Computed values

Compound & Space group & Functional & Result \\
\hline
KGdSe₄ & #125 & r²SCAN+rVV10 shifted to the HSE06 gap & n∞ 2.61; high-frequency dielectric constant 6.83; refractive index at 589 nm 2.92; Δn (long-wavelength limit) 0.567; birefringence at 589 nm 0.801; photon energy hν at the 1 per micron onset of direct absorption 2.34 eV \\
BaSr₂Mg₂ & #127 & r2SCAN meta-GGA & unscreened free-electron (Drude) plasma energy 2.97 eV; minimum Drude plasma frequency over polarization directions 2.70 eV; lowest plasmon energy 8.31 eV; −ε′/ε″ (633 nm) 0.59; fraction of incident sunlight absorbed by an opaque specimen 38 %; luminous transmittance T_lum for a 10 nm thin film 46 % \\
ZrTi2NiPd3As4 & Pm & r2SCAN meta-GGA & atomic volume 16.7 A^3/atom \\
MnRe2O8 & C2/m & r²SCAN+U+rVV10 & electron effective mass me* along the b direction 1.4 m₀; electron mass 15° off the [101̄] direction 2.7 m₀; electron mass 18° off the [101] direction 32 m₀ \\
ordered LaSb₀.₅As₀.₂₅P₀.₂₅ & #10 & r²SCAN+rVV10 & small-sphere absorption in water over the 400–700 nm range 11 μm²/μm³; small-sphere absorption in water over the 700–1350 nm range 5.2 μm²/μm³ \\
Pd₃PtB & #71 & r2SCAN meta-GGA & elastic constant C44 46.2 GPa; elastic constant C55 37.4 GPa; elastic constant C66 54.6 GPa \\
NpCoC2 & Amm2 & r2SCAN meta-GGA & Np 6d orbital occupancy per atom 2.2; occupied Np 6d band center relative to the Fermi level -3.99 eV; Np 5f orbital occupancy per atom 4.1; occupied Np 5f band center relative to the Fermi level -0.77 eV; Co 3d orbital occupancy per atom 7.7; occupied Co 3d band center relative to the Fermi level -1.97 eV \\
magnesium cyanamide & #122 & r2SCAN meta-GGA & average net Bader charge per Mg atom 1.74 e; average net Bader charge per C atom 1.80 e; average net Bader charge per N atom -1.77 e \\
NaMn₅Cl₁₂ & #12 & r²SCAN+U+rVV10 & convex hull distance ΔE_hull 10 meV/atom; crystal density 2.91 g/cm3 \\
Fe₃Rh₄Al & #47 & r2SCAN meta-GGA & small-sphere absorption in water over the 400–700 nm range 10 μm²/μm³; small-sphere absorption in water over the 700–1350 nm range 4.3 μm²/μm³ \\
Sr₃Rh₄Sn₄ & #217 & r2SCAN meta-GGA & partial DOS of Sr 4d states at EF per eV and Sr atom 0.34; partial DOS of Rh 4d states at EF per eV and Rh atom 0.46; partial DOS of Sn 5s states at EF per eV and Sn atom 0.049; partial DOS of Sn 5p states at EF per eV and Sn atom 0.35 \\
Ba₂PtSn₃ & #69 & r2SCAN meta-GGA & intraband plasma frequency 2.49 eV; √⟨v_F²⟩ 4.00 ×10⁵ m/s; interconnect figure of merit ρλ 33.8 ×10⁻¹⁶ Ω m²; minimum plasma frequency 1.47 eV; highest plasma frequency ωp in any direction 3.00 eV; figure of merit ρλ along the optimal transport axis 24.1 ×10⁻¹⁶ Ω m² \\
AcZn₂VN₄ & #121 & r2SCAN meta-GGA & electric field gradient (EFG) Vzz at zinc nuclei 9.38 ×10²¹ V/m²; electric field gradient asymmetry η at the zinc nucleus 0.00; absolute value of eQV_zz/h at the zinc nucleus 27.7 MHz; highest pure quadrupole resonance frequency of zinc 8.30 MHz; electric field gradient (EFG) Vzz at actinium nuclei 9.70 ×10²¹ V/m²; electric field gradient asymmetry η at the actinium nucleus 0.00 \\
ordered Cs₀.₅Rb₀.₅InCl₂ & #10 & r²SCAN+rVV10 shifted to the HSE06 gap & photon energy hν at the 1 per micron onset of direct absorption 3.98 eV; theoretical blueshift of the absorption onset from the bandgap 0.69 eV; photon energy hν at the 10 per micron onset of direct absorption 4.34 eV; direct contribution to the absorption coefficient at 589 nm 0.00 per μm; ideal solar cell efficiency for a 0.5 μm thick absorber with direct absorption only 0.3 % \\
Co5Zn3 & Cmmm & r2SCAN meta-GGA & intraband plasma frequency 5.34 eV; √⟨v_F²⟩ 5.35 ×10⁵ m/s; interconnect figure of merit ρλ 12.5 ×10⁻¹⁶ Ω m²; minimum plasma frequency 4.84 eV; highest plasma frequency ωp in any direction 5.90 eV; figure of merit ρλ along the optimal transport axis 11.3 ×10⁻¹⁶ Ω m² \\
Rb₂PbPuS₄ & #10 & r²SCAN+rVV10 shifted to the HSE06 gap & n∞ 2.49; high-frequency dielectric constant 6.18; refractive index at 589 nm 2.45; Δn (long-wavelength limit) 0.381; birefringence at 589 nm 0.305; photon energy hν at the 1 per micron onset of direct absorption 1.39 eV \\
C₉H₁₄N₂O₆ & #4 & r²SCAN+rVV10 & ΔHf -0.50 eV per atom \\
C4H5CdClN2O3 & P21/c & r²SCAN+rVV10 & conduction-band mass along the layers 12 m₀; m*_DOS (electrons) 10 m₀; conduction band effective density of states Nc at room temperature 8.3e+20 cm⁻³; ΔE to next CB 0.00 eV; m*_DOS,h 29 m₀; effective density of states in the valence band at room temperature 3.8e+21 cm⁻³ \\
Sr3MgCoO6 & C2/c & r²SCAN+U & elastic constant C11 208 GPa; elastic constant C12 64.0 GPa; elastic constant C13 101 GPa; elastic constant C22 227 GPa; elastic constant C23 73.5 GPa; elastic constant C33 201 GPa \\
SrCoRhAs₂ & #119 & r2SCAN meta-GGA & As 4p orbital occupancy per atom 3.9; occupied As 4p band center relative to the Fermi level -4.06 eV \\
TlYSi₂O₆ & #15 & r2SCAN meta-GGA & VB1–VB2 splitting 0.15 eV \\
Mg₈AuGa₂ & #12 & r2SCAN meta-GGA & reflectivity at 450 nm 77 %; reflectivity at 550 nm 76 %; reflectivity at 633 nm 73 %; reflectivity at 650 nm 73 % \\
Li₄TiSnO₆ & #5 & r2SCAN meta-GGA & electric field gradient (EFG) Vzz at titanium nuclei 0.56 ×10²¹ V/m²; electric field gradient asymmetry η at the titanium nucleus 0.81; absolute value of eQV_zz/h at the titanium nucleus 3.37 MHz; highest pure quadrupole resonance frequency of titanium 0.672 MHz; electric field gradient (EFG) Vzz at tin nuclei 2.30 ×10²¹ V/m²; electric field gradient asymmetry η at the tin nucleus 0.30 \\
La4MnSe7 & Cm & r²SCAN+rVV10 & largest on-site spin moment (sphere-integrated) 4.43 Bohr magnetons \\
RaMgSi & #129 & r2SCAN meta-GGA & small-sphere absorption in water over the 400–700 nm range 11 μm²/μm³; small-sphere absorption in water over the 700–1350 nm range 1.7 μm²/μm³ \\
NaYbFeO₃ & #12 & r²SCAN+U & partial DOS of Yb 5d states at EF per eV and Yb atom 0.005; partial DOS of Yb 4f states at EF per eV and Yb atom 1.06; partial DOS of Fe 3d states at EF per eV and Fe atom 0.90; partial DOS of O 2p states at EF per eV and O atom 0.042 \\
CsFePO₄·6H₂O & #44 & r²SCAN+U & electric field gradient (EFG) Vzz at cesium nuclei 1.55 ×10²¹ V/m²; electric field gradient asymmetry η at the cesium nucleus 0.79; absolute value of eQV_zz/h at the cesium nucleus 0.129 MHz; highest pure quadrupole resonance frequency of cesium 0.026 MHz; electric field gradient (EFG) Vzz at iron nuclei 20.3 ×10²¹ V/m²; electric field gradient asymmetry η at the iron nucleus 0.02 \\
LuB₆O₉(OH)₃ & #161 & r2SCAN meta-GGA & shortest H–O bond length 0.98 Å; shortest B–O bond length 1.36 Å; shortest Lu–O bond length 2.29 Å \\
Ta₃PdN & #63 & r2SCAN meta-GGA & intraband plasma frequency 3.02 eV; √⟨v_F²⟩ 3.24 ×10⁵ m/s; interconnect figure of merit ρλ 18.2 ×10⁻¹⁶ Ω m²; minimum plasma frequency 2.44 eV; highest plasma frequency ωp in any direction 3.56 eV; figure of merit ρλ along the optimal transport axis 13.5 ×10⁻¹⁶ Ω m² \\
BaNi₂SbAs & #107 & r2SCAN meta-GGA & average net Bader charge per Ba atom 1.30 e; average net Bader charge per Ni atom -0.08 e; average net Bader charge per Sb atom -0.43 e; average net Bader charge per As atom -0.70 e \\
ordered Mg₀.₅Cd₀.₅GeP₂ & #82 & r2SCAN meta-GGA & electric field gradient (EFG) Vzz at phosphorus nuclei -8.36 ×10²¹ V/m²; electric field gradient asymmetry η at the phosphorus nucleus 0.77 \\
Nb₄AuGaC₂ & #187 & r2SCAN meta-GGA & ΔHf -0.55 eV per atom \\